[HSE06] CaLa2Ir, (11-20)-oriented film, ~8 Å thick, indexed on the ordered crystal's axes, outermost Ca replaced by Y: work function = 2.88 eV
[MACE-MPA-0 (machine-learned potential)] YNi4Ga6 (P-6m2), neutral Ni-on-Ga antisite (12-fold site), 33-atom cell, from the pure elements: defect formation energy = 0.65 eV
[HSEsol] Hf4VGa3 (I4/mcm), (100) surface, 10.4 Å film: computed band gap = 0.00 eV
[HSE06] Fe2Pd8Sb (C2/m): density of states within about 0.4 eV of the Fermi level = 0.388 states/eV per atom, spin polarisation near the Fermi level = -35.81 %, largest spin moment on one atom = 3.768 μB
[PBEsol] RhCo2Al3 (P4/mmm), (110) facet, film 6.1 angstroms in thickness (remark: doubtful): largest spin moment on one atom = 0.000 μB, spin polarisation near the Fermi level = -16.14 %
[LDA] SiN2 (Pa-3) (remark: doubtful: it includes the strain energy of another functional's geometry): energy of formation = -0.98 eV per atom
[HISS] TlTaSe3 (Pnma), (001) facet, film 22.1 angstroms in thickness: ionization potential = 5.77 eV
[PET-OMat-S (machine-learned potential)] Al2GeTe (I-42d): lowest optical phonon at the zone centre (negative if imaginary) = 64.47 cm⁻¹
[HSE06] PdV2S2Se4 (C2/m): density of states within about 0.2 eV of the Fermi level = 0.162 states/eV per atom
[r2SCAN] Ta2Pt (I4/mmm), (101) facet, film 13.7 angstroms in thickness: mean distance to the nearest neighbour = 2.759 Å, distance between the film's outermost nuclei = 12.46 Å, shortest distance between two atoms = 2.674 Å
[optB88-vdW] Hf5AlSn2 (C2/c), neutral tin on the aluminum site, 32 atoms/cell: density of states within about 0.4 eV of the Fermi level = 0.806 states/eV per atom
[PBEsol] Ti2VSi6 (C222): elastic Debye temperature = 783.7 K